Calculated properties

We ran HISS on fluorine substituting for oxygen in amorphous InGaZnO4 generated with a cooling rate of 3 K/ps (at an O site originally bonded to Ga at 1.90 Å, Zn at 1.92 Å, Zn at 2.01 Å, In at 2.30 Å) (remark: a learned potential made the glass; not checked against measurements; one site in one model) and found that its reaction energy ΔE for V_O (charge 0) + ½F2 → filled site (charge +1) with EF at the conduction band minimum (negative if favourable) is -4.13 eV and its reaction energy ΔE for V_O (charge +2) + ½F2 → filled site (charge +1) with EF at the conduction band minimum (negative if favourable) is -4.46 eV.